DFT results

Within HSE06-D3(BJ)//r²SCAN+rVV10, the etch step F2(g) → F (on a further H) + F (on a further Si), with the surface's Si-H parted, which frees HF (the first reaction of F2 near the Si-Si back bond of (*Si)SiF3; once the site has reacted with 2 HF) on Si(111) with one H bonded to every outermost Si atom (surface unit cell of 1.15 nm²) (remark: not checked against measurements) is found to have an energy change from the separated reactants to the product of -6.88 eV.

Within rev-vdW-DF2, the band of the antisymmetric C-H stretch of CH3 bonded to N (the 2nd highest in wavenumber of 3 such; one mode per cell) at the reacting site after the step N-H* + HfCp(NMe2)3 → N-Hf(C5H5)(NMe2)2* + HNMe2 on NH2/NH-terminated β-Si3N4(0001) (6.0 NH2 nm⁻², 6.0 NH nm⁻²) (1.5 nm² supercell) (remark: the product may have lower forms) is found to have an average bond length for the stretching mode of 1.103 Å.

Within HSE06 (relaxed in HSE06), interstitial H in amorphous In-Ga oxide (In:Ga = 1:5) (remark: a learned potential made the glass; the activation energy is too high, to judge by measurements) is found to have a σ(Em) for long-range migration from the deepest site, over samples, q = +1 of 0.15 eV.

Within B2GP-PLYP-D3(BJ)//ωB97X-D3(BJ), the gas-phase dissociative electron attachment e⁻ + AsCl2(NHtBu) → AsCl2⁻ + NHtBu (remark: not checked against measurements; a ground state's spin is unsure) is found to have a minimum energy thermochemically required for the reaction at 0 K of 1.15 eV.

Within r²SCAN + Boltzmann transport, CaC2-type YC2 (remark: this method missed its lab check) is found to have an electrical resistivity due to phonon scattering at 673 K, current along a of 45.7 micro-ohm cm, an electron-phonon resistivity at 673 K along [001] of 24.8 micro-ohm cm and a directionally averaged electron-phonon resistivity at 673 K of 35.7 micro-ohm cm.

Zr2Cd (space group I4/mmm) (r2SCAN structure) was studied in LAK, where its ballistic conductance per unit area across the (001) plane equals 0.411 ×10¹⁵ S/m², its ballistic conductance per unit area across the (100) plane equals 0.559 ×10¹⁵ S/m², its ballistic conductance per unit area across the (110) plane equals 0.600 ×10¹⁵ S/m², its ballistic conductance per unit area across the (101) plane equals 0.558 ×10¹⁵ S/m² and its ballistic conductance per unit area across the (111) plane equals 0.600 ×10¹⁵ S/m².

Within harmonic transition-state theory on rev-vdW-DF2, the reaction Al(CH3CH(CH2)CH3)(acac)* → Al(acac)* + CH3CH(CH2)CH3* on Al/Sc-terminated Al3Sc(111) (acac: acetylacetonate) (remark: this method missed its lab check on barriers) is found to have a log10 kf(200 °C) in s⁻¹ of 1.6, a log10 kf(300 °C) in s⁻¹ of 3.7, a log10 kf(400 °C) in s⁻¹ of 5.2 and a log10(k_rev/s⁻¹) at 300 °C, per site at unit coverages of 7.1.

Within ωB97M-V//r²SCAN+rVV10, the etch step (*O)2SiF(OH) + HF(g) + HF(g) → (*O)2SiF2 + HF(g) + H2O(g) (HF replacing OH, with a second HF as the proton's relay) on amorphous SiO2 (4.1 OH/nm²) (initial bond lengths at one Si site: Si–F 1.59 Å, Si–O 1.59, 1.61, 1.63 Å, cell area 1.45 nm²) (remark: not checked against measurements; one patch of a glass that a learned potential made; one site of one small amorphous model; the reference surface relaxed to a lower form; the surface is metastable, as it has a lower form) is found to have a total adsorption energy of both molecules before reaction, negative if bound of -1.00 eV, a reaction energy at infinite separation of both reactants and products of -0.24 eV, a reaction energy from the separated reactants to the adsorbed products, before desorption of -1.18 eV and a total desorption energy of both volatile products of 0.94 eV.

Within HSE06, N_O in a-InGaZnO4 (O site with Ga–O = 1.92 Å and Zn–O = 1.94, 1.99, 2.06 Å before defect formation) (remark: a learned potential made the glass; not checked against measurements, and a related check on crystals missed; the RPA puts such levels lower in energy; one site in one model) is found to have a trap depth Ec − Et (-1/+1) of 1.21 eV.

A gallium vacancy defect in α-GaN (charge -2, spin 1/2, about Cs symmetry, nucleus: Ga with 4 N at 1.92 to 1.95 Å, 1.93 Å from the atom with the most spin) was studied in r²SCAN on HSE06 geometries (remark: the isotropic part lacks core polarization; in a test radical the isotropic part was over 25% off the all-electron value), where its A_iso(⁶⁹Ga) equals -98.0 MHz and its dipolar hyperfine coupling T(⁶⁹Ga) (A∥ = A_iso + 2T) equals 3.04 MHz.

Pca21-phase Hf0.5Zr0.5O2 with V on 12.5% and vacancies on 3.12% of the cation sites, the vacancies compensating the dopant charge (stress-free, one Zr14Hf13V4O64 SQS, most favourable unconstrained ferroelectric reversal path identified in a cell of 32 f.u.) was studied in LDA (remark: not checked against measurements), where its polarization switching barrier equals 30.9 meV per formula unit.

CH3CH(CH3)NC(CH3)(O)NCH(CH3)CH3(a) → CH3CH(CH3)NC(CH3)(O)NC(CH3)CH3(a) + H(a) on the Co(0001) facet was studied in r²SCAN+rVV10//rev-vdW-DF2 (remark: not checked against measurements), where its ΔEr (each adsorbed species calculated separately) equals -0.06 eV.

Within rev-vdW-DF2, an adlayer of Cp on Ni/Si-terminated NiSi(010) (axes b < a < c) (1.73 nm² surface supercell) (remark: at best metastable in rev-vdW-DF2) is found to have a work function for an areal density of 4.6 adsorbates per nm² of 3.90 eV and an average Bader charge per adsorbate at a coverage of 4.6 nm⁻² of -0.80 e.

Within PBEsol, rutile TiO2 ((100) film strained 50% of the way to the lattice of RhO2, space group Pnn2, the ideal rutile cell's axes) (remark: not checked against measurements; functionals disagree on whether it's polar; undoped rutile TiO2 comes out much too soft) is found to have a mean Ti polar displacement along the a axis of 0.000 Å, a site-averaged Ti polar displacement δb of 0.000 Å and a c component of the average Ti polar displacement of 0.105 Å.

the reaction dmap* → CH3N(CH2)CH2CH(CH3)O* + H* on Ni-terminated δ-Ni2Si(100) (axes b < a < c) (dmap: 1-dimethylamino-2-propoxide) was studied in rev-vdW-DF2 (remark: not checked against measurements), where its ΔEr (each adsorbed species calculated separately) equals 0.41 eV.

a single gas-phase pair of neutral Be and P atoms (lowest-lying state found, unrestricted orbitals) was studied in scalar-relativistic r²SCAN, where its net unpaired electron count at an internuclear distance of 1.3 Å equals 1, its net unpaired electron count at an internuclear distance of 1.4 Å equals 1, its net unpaired electron count at an internuclear distance of 1.5 Å equals 1, its net unpaired electron count at an internuclear distance of 1.6 Å equals 1 and its net unpaired electron count at an internuclear distance of 1.8 Å equals 1.

Within optB88-vdW//rev-vdW-DF2, the reaction SiCl3I* → SiCl2I* + Cl* on Si-terminated NiSi2(111) (remark: the same calculation in rev-vdW-DF2 missed its lab check) is found to have an energy barrier for the surface reaction from the adsorbed initial state of 0.91 eV and an ETS relative to the gas-phase reactant of 0.29 eV.

Within PBE0-D3(BJ)//ωB97X-D3(BJ), the gas-phase addition of SiH4 to MoO2Cl2 to form MoO(SiH3)(OH)Cl2 (remark: not checked against measurements) is found to have a reaction enthalpy ΔHr (298 K) of 31.7 kJ mol⁻¹.

A surface Zr atom (bonded to 6 O, and to O of the adsorbate; 1.3 Å below the adsorbate-free surface's top heavy atom) beside intact adsorbed iPrOH on ZrO2(-111) (monoclinic, clean surface) (adsorbed at a surface density of 0.75 × 10¹⁴ per cm²) was studied in r²SCAN on r²SCAN+rVV10 geometries, where its Q_Bader of Zr (ground state) equals 2.65 e and its final-state Bader charge of Zr, including the core-hole charge equals 2.70 e.

Si-precovered Mo(110) (16.9 × 10¹⁴ Si cm⁻²): N2* → 2 N* (1.12 nm² surface supercell) was studied in harmonic transition-state theory on optB88-vdW//rev-vdW-DF2 (remark: the same calculation in rev-vdW-DF2 missed its lab check on clean surfaces' barriers; the barrier may be too high, as the path starts above the reactants' lowest state; a lower path, on which other bonds change too, may exist), where its log10 kf(200 °C) in s⁻¹ equals -5.0, its log10 kf(300 °C) in s⁻¹ equals -2.6, its log10 kf(400 °C) in s⁻¹ equals -0.9, its log10(k_rev/s⁻¹) at 300 °C, per site at unit coverages equals -13.2 and its log10 of the reactive sticking probability at 300 °C equals -14.4.

Within r²SCAN+rVV10, the band of the bend of OH bonded to two Al (the lower in wavenumber of 2 such; one mode per cell) at the reacting site before the step O-H* + SiH3(NSi2H6) → O-SiH3* + disilazane on hydroxylated α-Al2O3(0001) surface with 15.3 bridging OH groups per nm² (1.4 nm² supercell) (remark: not checked against measurements; less sure, as it couples to atoms that were held) is found to have an infrared band strength per cell for out-of-plane polarisation of 3.7 km/mol.

Within rev-vdW-DF2, the transition state for diffusion of C into the Si-terminated C54-TiSi2(111) surface (axes a < b < c, 1.5 C atoms/nm², between its most stable site up to 2.15 Å deep and that 2.15 to 4.3 Å deep) (remark: the clean surface is partly reconstructed) is found to have a maximum host-atom displacement of 0.52 Å and a lattice distortion energy of the host of 1.33 eV.

gaseous Al(acac)I2 (10 Pa in 100 Pa of N2, acac: acetylacetonate) was studied in unimolecular rate theory on ωB97M(2)//PBE0-D3(BJ) (remark: the same calculation in ωB97M-V missed its lab check on main-group rates; faster routes may be missing), where its log10 of the upper limit to the total single-step unimolecular decomposition rate in s⁻¹ at 100 °C equals -27.5, its log10 of the upper limit to the total single-step unimolecular decomposition rate in s⁻¹ at 200 °C equals -18.0, its log10 of the upper limit to the total single-step unimolecular decomposition rate in s⁻¹ at 300 °C equals -12.4, its log10 of the upper limit to the total single-step unimolecular decomposition rate in s⁻¹ at 400 °C equals -8.4 and its lower bound on decomposition temperature T_dec, defined by a total one-step unimolecular rate of 0.01 s⁻¹ equals 660 °C.

F at the coincidence interface of Ir(111) with N-terminated TiN(111) (one solute atom per 1.02 nm², matched at 16:13 surface cells, rotated by 13.9°, TiN strained by 0.8% and 0.8%) was studied in r2SCAN (remark: this method missed its lab check; an idealized interface, with no sites tried inside the TiN), where its ΔW_sep per solute atom (Rice-Wang), solute on the Ir fracture surface, negative for embrittlement equals -1.03 eV and its W_sep(segregated) − W_sep(clean), solute on the Ir free surface equals -0.16 J m⁻².